Calculated properties

1. methyl-functionalized amorphous SiO2 (model of SiOCH) with 2.8 Si-CH3/nm² and 1.4 OH/nm², reaction O-H* + SiMe3(OMe) → O-SiMe3* + MeOH (SiMe3(OMe) = methoxytrimethylsilane), 1.45 nm² cell, gas at 10 Pa: transition-state theory on rev-vdW-DF2//r²SCAN+rVV10 (remark: this method missed its lab check on sticking probabilities; one patch of a glass that a learned potential made; the slab may have a lower form) Arrhenius activation energy referenced to the adsorbed state at 250 °C 1.35 eV, log k (base 10, k in s⁻¹) for the surface reaction from the adsorbed state at 250 °C -1.3, log kb (base 10, backward reaction, s⁻¹) at 250 °C -1.4, log10 of the probability of reaction per gas-surface collision at 250 °C -12.3
2. Mo (110), bare, reaction MoO2Cl2 → MoO2Cl2* (between the inhibitors) at a full inhibitor layer of hexafluoroacetylacetone (enol) (bound by Hhfac → C5HO2F6* + ½ H2; 2.6 per nm²), 1.54 nm² cell, gas at 10 Pa: transition-state theory on r²SCAN+rVV10 (remark: not checked against measurements; from a constrained structure, not a true saddle; the inhibitors move aside, over an unknown barrier; the top may be a constrained point on the way into the layer; with estimated vibrations) Arrhenius activation energy referenced to the adsorbed state at 400 °C 1.01 eV, log10 of the prefactor of the reaction from the adsorbed state in s⁻¹ at 400 °C 12.2, log k (base 10, k in s⁻¹) for the surface reaction from the adsorbed state at 400 °C 4.6, log kb (base 10, backward reaction, s⁻¹) at 400 °C -9.3, log10 of the probability of reaction per gas-surface collision at 400 °C -9.6